Crystal, Space group, System, Theory, Remark, Formation energy [eV per atom]
AuKSe, #63, -, PET-MAD-S 1.6 (machine-learned potential), -, -0.86
BaCu3InS4, Ama2, -, PET-OMat-S (machine-learned potential), -, -0.74
AuMo3, #223, -, AM05, -, 0.13
CrZr2HfC4, #2, P-1 site ordering, MACE-MPA-0 (machine-learned potential), -, -0.55
La2SbS, Imma, -, DFT (r2SCAN), -, -1.93
Pb11SnAg2Ni6, #6, -, r²SCAN+rVV10, -, 0.09
Ti2Zr2C3, #12, -, SOGGA11, doubtful: it includes the strain energy of another functional's geometry, -1.08
K3TaSe3Te, Cmc21, -, DFT (r2SCAN), -, -1.24
InSc2P, #166, -, MACE-MPA-0 (machine-learned potential), -, -0.95
IrHf2, #140, -, PET-OMAD-S (machine-learned potential), -, -0.67
Cd3HgS3Se, Amm2, -, DFT (PBEsol), -, -0.51
TaTi5, #38, -, MS-PBEl, doubtful: it includes the strain energy of another functional's geometry, 0.06